Simulation summary

| compound | system | functional | remark | result |
|---|---|---|---|---|
| nitrogen-vacancy–oxygen complex near the interface of SiO2-capped GaN(1-100) | GaN side of interface 1, d = 0.5 Å | HSE06 | one site in one model; includes a wider rearrangement of the stack; not checked against measurements | O binding energy at fixed charge state q = +1 (free-atom reference, positive = bound) 7.27 eV |
| SiO2 on Si0.75Ge0.25(001) pseudomorphic to Si | Si dangling bond (backed by two Si and one Ge, a model of the Pb1 centre) with added O near the interface, Si0.75Ge0.25 side of interface 1, d = 1.0 Å | HSE06 | one site in one model; the site was built around H, so may be tight; a lower structure may be missing; the passivant also bonds to other atoms; its rebonding leaves an atom further out short of a bond; its depth differs with its charge; not checked against measurements | O binding energy at fixed charge state q = +1 (free-atom reference, positive = bound) 6.98 eV; O binding energy at fixed charge state q = 0 (free-atom reference, positive = bound) 6.88 eV; binding energy with respect to free atomic oxygen (positive if favorable) for a Fermi level at the Si0.75Ge0.25 valence band edge 6.88 eV; BE w.r.t. free O atom (positive = bound, midgap E_F in Si0.75Ge0.25) 6.88 eV |
| an N vacancy with added O near the interface of Al2O3 on Al0.25Ga0.75N(0001) | 1.5 Å into the Al0.25Ga0.75N from interface 1, the Ga face, (0001), of Al0.25Ga0.75N against Al2O3 | HSE06 | one site in one model; the defect moves or rebonds away from this site; a lower state of another sort isn't counted; not checked against measurements | binding energy with respect to free atomic oxygen (positive if favorable) for a Fermi level at the Al0.25Ga0.75N valence band edge 4.04 eV |
| Ga dangling bond with N_3 back-bonding and an added O, near the Si3N4/GaN interface on the polar faces | 0.6 Å from the Si3N4/Ga-face GaN(0001) interface (interface 1), on the GaN side | HSE06 | one site in one model; the site was built around H, so may be tight; a lower structure may be missing; the passivant also bonds to other atoms; the defect moves or rebonds away from this site; not checked against measurements | O binding energy at fixed charge state q = +1 (free-atom reference, positive = bound) 4.35 eV; O binding energy at fixed charge state q = 0 (free-atom reference, positive = bound) 5.40 eV; O binding energy at fixed charge state q = -1 (free-atom reference, positive = bound) 8.03 eV; binding energy with respect to free atomic oxygen (positive if favorable) for a Fermi level at the GaN valence band edge 4.35 eV; BE w.r.t. free O atom (positive = bound, midgap E_F in GaN) 5.58 eV; O removal energy referenced to the free atom at E_F = E_v + E_g of GaN (positive if bound) 8.03 eV |